Calculations on the gas-phase reaction TaF5(NH3) → TaF5 + NH3 with a collision-limit estimate on r2SCAN-D4//PBE0-D3(BJ) (remark: not checked against measurements) yield an upper-bound log10 k(p→∞) at 200 °C, with k in s⁻¹ of 3.6, an upper-bound log10 k(p→∞) at 300 °C, with k in s⁻¹ of 6.0 and an upper-bound log10 k(p→∞) at 400 °C, with k in s⁻¹ of 7.6.